DFT results

| Formula | Symmetry | System | Functional | Remark | Result |
|---|---|---|---|---|---|
| hydroxylated α-Al2O3 substrate, (0001) face, bridging OH site density 15.3 nm⁻² | - | reaction O-H* + Mn(EtCp)2 → O-Mn(EtCp)* + EtCpH (first ligand exchange), 1.37 nm² cell | r2SCAN+rVV10 | not checked against measurements; the gas's spin state is unsure | adsorption energy before reaction (negative if bound) -1.52 eV; net reaction energy including product desorption, from separated reactants to separated products -0.79 eV; reaction energy ΔE, separated reactants → separated products, at the most favorable site found -0.87 eV; pre-desorption reaction energy, from separated reactants to adsorbed products -1.60 eV |
| monoclinic zirconia | P2_1/c, #14 | complex formed by a Ta-on-Zr substitution and a Sc-on-Zr substitution (Ta_Zr–Sc_Zr), charge -1, spin 1/2, about C1 symmetry, nucleus: Sc with 7 O at 2.07 to 2.36 Å, part of the defect, 3.27 Å from the atom with the most spin | DFT-HSE06 | transition-metal guests' couplings missed their lab check | isotropic component of the ⁴⁵Sc hyperfine interaction 4.62 MHz; axial anisotropic part b of the scandium-45 hyperfine tensor (A∥ = a + 2b) 0.60 MHz |
| amorphous InGaZnO4 | - | reaction Zn-O + H2S → Zn-SH + H-O of one molecule with one Zn-O bond, lowest found in a search over such bonds | rev-vdW-DF2 on r2SCAN+rVV10 geometries | the same calculation in r2SCAN+rVV10 missed its lab check on reaction energies; a learned potential made the glass; the search is unsure in glasses with a metal; the attacked bond doesn't fully break | overall reaction energy from the free gas molecule and guest-free glass to the product (negative if downhill) -0.04 eV |
| Al(acac)I2* → AlI2* + acac* (acac = acetylacetonate) over the Al termination of Ni2Al3(10-11) | - | acac: acetylacetonate | RPBE//rev-vdW-DF2 | this method puts whole depositions too far uphill | energy change of the surface reaction, each species adsorbed on its own -0.21 eV |